Simulation summary

compound  case  functional  remark  germanium 4p content of the orbital containing the added electron in the rearranged negative ion [%]  oxygen 2p content of the orbital containing the added electron in the rearranged negative ion [%]  r.m.s. radius of the captured electron's orbital in the anion after structural rearrangement [Å]
gaseous Ge(NH2)(dmamp)  name: amido(1-dimethylamino-2-methyl-2-propoxo)germanium  ωB97M-V//ωB97X-D3(BJ)  the ion is at best metastable  87  6  2.2